When tetragonal Al3AsSb2 [P-4m2] is calculated with r2SCAN meta-GGA (remark: without LO-TO splitting), the highest-frequency Γ mode without LO–TO splitting is 357 1/cm. When tetragonal Hg5SSe4 [I-4m2] is calculated with r2SCAN meta-GGA (remark: without LO-TO splitting), the highest-frequency Γ mode without LO–TO splitting is 229 1/cm.